MgSc2Pd4Sn (R-3m), neutral Sn vacancy, 32-atom cell, from the pure elements
functional: DFT-r2SCAN
defect formation enthalpy ΔH_f: 2.75 eV

NiNb₃ (Pm3̄n), neutral Ni vacancy, 32-site supercell, μ_Ni at the Ni-rich limit
functional: DFT-r2SCAN
defect formation enthalpy ΔH_f: 3.36 eV

Sn₂InAg₇Au₂ (P3m1), neutral In vacancy, 48-atom supercell, referenced to the pure elements
functional: SevenNet-l3i5 (machine-learned potential)
defect formation enthalpy ΔH_f: 0.10 eV

AgPd₅ (P4/mmm), neutral O in an interstitial position, 54-site supercell, μ_Pd at the Pd-rich limit
functional: MACE-MPA-0 (machine-learned potential)
defect formation enthalpy ΔH_f: 0.92 eV

Y₃Ca₅S₈ (R3̄m), neutral Y vacancy, 32-atom supercell, referenced to the pure elements
functional: DFT-r2SCAN
remark: doubtful
defect formation enthalpy ΔH_f: 1.87 eV

Mo₆NbTa (P4/mmm), neutral Ta-on-Nb antisite, 32-atom supercell, referenced to the pure elements
functional: rev-vdW-DF2
remark: doubtful: it includes the strain energy of another functional's geometry
defect formation enthalpy ΔH_f: -0.14 eV

Pb4S2SeTe (P-1), neutral Li interstitial, 32-atom cell, from the pure elements
functional: rev-vdW-DF2
remark: doubtful: it includes the strain energy of another functional's geometry
defect formation enthalpy ΔH_f: -0.29 eV

SnTiScN (P6₃mc), neutral Ti vacancy, 32-atom supercell, referenced to the pure elements
functional: DFT (LDA)
remark: doubtful: it includes the strain energy of another functional's geometry
defect formation enthalpy ΔH_f: 2.90 eV

TiCu₄Te₄ (I4̄2m), neutral Cu-on-Ti antisite, 36-atom supercell, referenced to the pure elements
functional: PET-OMat-S (machine-learned potential)
defect formation enthalpy ΔH_f: 2.53 eV

Nb2Ru3In (P4/mmm), neutral Ru-on-In antisite, 24-atom cell, from the pure elements
functional: DFT-PBEsol
defect formation enthalpy ΔH_f: 2.04 eV

SrCu (Pnma), neutral Cu vacancy (site 2 of 2), 32-atom cell, Cu-rich
functional: DFT-PBEsol
defect formation enthalpy ΔH_f: 0.34 eV

WCs₂ClBr₅ (I4mm), neutral W-on-Br antisite (site 1 of 2), 36-atom supercell, referenced to the pure elements
functional: PET-MAD-S 1.6 (machine-learned potential)
defect formation enthalpy ΔH_f: 6.55 eV

ScTe (P4/nmm), neutral Te-on-Sc antisite, 32-atom cell, Sc-rich
functional: PET-MAD-S 1.6 (machine-learned potential)
defect formation enthalpy ΔH_f: 4.08 eV

Au₄GeBi₂ (P2₁/m), neutral interstitial Ge, 28-atom supercell, referenced to the pure elements
functional: vdW-DF3-opt1
remark: doubtful: it includes the strain energy of another functional's geometry
defect formation enthalpy ΔH_f: 0.65 eV

Al₂Ga₅InP₈ (Pm), neutral In-on-P antisite (site 6 of 8), 32-atom supercell, referenced to the pure elements
functional: DFT-HSE06
remark: doubtful: it includes the strain energy of another functional's geometry
defect formation enthalpy ΔH_f: 4.15 eV

Ni₂TiSi₆ (P3̄m1), neutral Si vacancy (next to 1 Ni, 3 Si and 3 Ti), 36-atom supercell, referenced to the pure elements
functional: optB88-vdW
remark: doubtful: it includes the strain energy of another functional's geometry
defect formation enthalpy ΔH_f: 0.86 eV